DFT results

Compound	Space group	System	Method	Average volume per atom [A^3/atom]
rhombohedral Au₅Pd	R32	-	PBEsol	16.6
rhombohedral ordered Cd₀.₅Zn₀.₅Se	R3m	(0001)-plane biaxial strain: +1%	HSE06	26.3